Calculated properties

crystal & symmetry & case & theory & remark & result \\
\hline
YOF & Pnma & nickel incorporated on the yttrium sublattice & r2SCAN with HSE06 band edges & - & ε(+/0) − E$_{v}$ 0.68 eV; E$_{c}$ − ε(+/0) 5.97 eV; ε(0/-) − E$_{v}$ 2.50 eV; E$_{c}$ − ε(0/-) 4.16 eV; ε(-/2-) − E$_{v}$ 4.47 eV; E$_{c}$ − ε(-/2-) 2.18 eV \\
SrCaP2 & P-62m & N on P's site, site 4h at 1/3 2/3 0.31 & r2SCAN+rVV10 with HSE06 band edges & further charges may be stable & ε(+/0) − E$_{v}$ 0.29 eV; E$_{c}$ − ε(+/0) 0.85 eV \\
CdGaPS & R3m & Si on Ga's site & r2SCAN with HSE06 band edges & - & ε(+/0) − E$_{v}$ 2.11 eV; E$_{c}$ − ε(+/0) 0.02 eV \\
ZnBeSi$_{2}$P$_{4}$ & I$\bar{4}$ & lithium incorporated on the zinc sublattice & HSE06 & - & ε(0/-) − E$_{v}$ 0.07 eV; E$_{c}$ − ε(0/-) 1.90 eV \\